formula, symmetry, case, theory, remark, result
"short-circuited metal-insulator-metal stack (metal: W(110), insulator: wurtzite Al0.67Sc0.33N(0001))", -, "8 cation planes thick, ordered alloy with zigzag chains of the rarer cation, bcc W strained to fit the film, abrupt single-domain model, with 1/3 N removed for each outermost cation at its top interface, polarized away from the top interface, planes counted from the interface that the polarization points away from", r2SCAN+rVV10, not checked against measurements, DOS at the Fermi level in cation layer 1 0.076 per eV per cation; DOS at the Fermi level in cation layer 2 0.0078 per eV per cation; DOS at the Fermi level in cation layer 3 0.0011 per eV per cation; DOS at the Fermi level in cation layer 4 0.00016 per eV per cation; DOS at the Fermi level in cation layer 5 0.00026 per eV per cation; DOS at the Fermi level in cation layer 6 0.0013 per eV per cation
atomic H adsorbed on Ru(10-15) precovered with 1.2 dmpd per nm², -, "1.69 nm² cell, dmpd: 2,4-dimethylpentadienyl", optB88-vdW//rev-vdW-DF2, the same calculation in rev-vdW-DF2 missed its lab check on clean surfaces, formation energy relative to H2(g) -0.61 eV
Ag, "Fm-3m, No. 225", "V_Ag at the (111) CTB (coherent twin boundary), relative to its site in the bulk", RPBE on rescaled r2SCAN geometries (VASP), not checked against measurements, site energy at 0.0 Å from the fault center (hexagonal stacking) 0.001 eV; segregation energy in a cubic-stacked layer 2.4 Å from the fault centre 0.000 eV
CuAu-I ordered InGaAs2, "P-4m2, No. 115", "Ag replacing Ga (Ag(Ga)), net spin 1 μB at charge -1 and 0 μB at charge -2", HISS, such values missed their lab check, luminescence band width at 0 K for capture of an electron by the defect with charge -1 0.10 eV; luminescence band width at 0 K for capture of a hole by the defect with charge -2 0.09 eV
"AbbA AcB-stacked PtSSe/GaS heterobilayer with PtSSe on top, ordered S-Pt-Se from the bottom", -, "sites lettered from the bottom, anions in capitals, strained to a common lattice", LDA, not checked against measurements, energy with respect to the AbbA BaC stacking configuration 65.11 meV per unit cell; interlayer spacing d (between the facing atomic planes) 3.642 angstrom; dipole potential step (upper vacuum relative to lower vacuum) 602.2 mV
bare Pt(111), -, "ordered monolayer of the carboxylic acid C12H25NO2 (R-COOH → RCOO* + ½ H2, R = 11-aminoundecyl), 3.75 molecules per nm², 1 per cell", rev-vdW-DF2, not checked against measurements, grafting energy per molecule from the vapour onto the ungrafted surface (favourable when negative) -1.20 eV; reaction energy per unit area relative to the uncoated surface and gas-phase molecules (negative = favorable) -4.5 eV/nm²; work function of the surface without the monolayer 5.99 eV
aqueous oxidation of the Si-H bond of Si(CH3)3-H (a cluster model of hydrogen-rich SiC or SiCO) by H2O2, -, "3 further explicit waters, etchant at 1 mol/L, one-step oxidation", r2SCAN-D4/SMD//B3LYP-D4, "this method missed its lab check; the change with temperature is unreliable; B3LYP-D4 and ωB97M-V disagree, so the saddle may be misplaced", decadic logarithm of the Eyring–Polanyi rate per bond in s⁻¹ at 80 °C with etchant at 1 mol dm⁻³ -1.8
dissociation of adsorbed NH2NH into adsorbed NH2N and H on Rh(100), -, -, r2SCAN+rVV10//rev-vdW-DF2, not checked against measurements, ΔE_rxn (species adsorbed separately) -0.02 eV
amorphous InZnO_x (In/Zn = 2/1), -, "In atom (bonded to 6 O at 2.12 to 2.47 Å), defect-free, quenched sample 8", r2SCAN, "such values missed their lab check, which had only other elements; a learned potential made the glass", QCC C_Q for In-115 282 MHz; quadrupole asymmetry parameter η 0.55
"post-reactive complex for ZrF4 + SiHCl3 → Zr(SiCl3)F3 + HF (silylation, gas phase)", -, singlet, ωB97X-D3(BJ), -, "entropy difference ΔS vs. free reactants (298 K, 1 bar) -139.0 J/(mol K); sum of Hirshfeld charges on the atoms of the first reactant -0.06 e"
isolated O adatom on a 1T-PtS2 monolayer, -, -, transition-state theory on r2SCAN+rVV10, "this method missed its lab check on barriers; the prefactor is assumed, and may be tenfold off", hopping rate per path in the easiest direction at 25 °C 6.9e-30 s⁻¹; hopping rate per path in the easiest direction at 100 °C 2.3e-21 s⁻¹; hopping rate per path in the easiest direction at 250 °C 1.3e-11 s⁻¹; hopping rate per path in the easiest direction at 400 °C 3.7e-06 s⁻¹
a-In–Ga–Zn–O with cation ratio In:Ga:Zn = 2:3:1, -, "O atom (bonded to 1 In and 2 Ga at 1.86 to 2.30 Å), defect-free, quenched sample 5", HSE06 on r2SCAN geometries, such values missed their lab check; a learned potential made the glass, C_Q (e²qQ/h) of ¹⁷O 6.07 MHz